NiCr(BO3)2 (P1) by r2SCAN+U => E_form -2.12 eV per atom
Tl2SrSnS4 (P21212) by r2SCAN+rVV10 => bulk elastic modulus 30 GPa
SiHClF2 (Cmc21) by optB86b-vdW => calculated bandgap 6.83 eV
SbAsP2Se6 (P1, No. 1), NM calculation by vdW-DF-cx => calculated density 4.92 g/cm3
Pb(SCN)2 (C2/c, No. 15) by r2SCAN+rVV10 => bulk elastic modulus 33 GPa
CuZr4Se4 (P-43m) by GGA-PBE => E_form -0.77 eV per atom
intermetallic Mg9Pt (R-3, No. 148) by a learned potential, which relaxed it where DFT didn't => MLFF-relaxed volume 20.84 Å³/atom, formation energy (MLIP relaxation, no DFT) -0.175 eV per atom, ML-potential energy above competing phases at the potential's own optimised structure 48 meV/atom
sodium plutonium fluoride (NaPuF4) (P3, No. 143) by r2SCAN meta-GGA (remark: the magnetic order is undecided) => maximum local magnetic moment 4.47 μB, magnetization 0.73 T, energetic preference for ferromagnetism over the lowest-lying alternative ordering 0.0 meV per magnetic atom
NaBa2IrO6 (Fm-3m) by r2SCAN meta-GGA => maximum local magnetic moment 0.72 μB, magnetization 0.00 T, abs(P(E_F)) 0.0 %, energetic preference for ferromagnetism over the lowest-lying alternative ordering -15.5 meV per magnetic atom
Co2O(PO4) (I4_1/amd, No. 141) by r2SCAN+U => calculated density 4.38 g/cm3, electronic density of states at the Fermi level N(E_F) 0.12 per eV per atom
Ho3Pd8Te4 (Pm-3m) by r2SCAN meta-GGA (remark: 4f moments left out) => magnetic moment per atom 0.00 Bohr magnetons per atom
strontium yttrium tantalum oxide (Sr2YTaO6) (P2_1/c, No. 14) by r2SCAN meta-GGA => electronic dielectric permittivity ε_el (r2SCAN meta-GGA) 4.04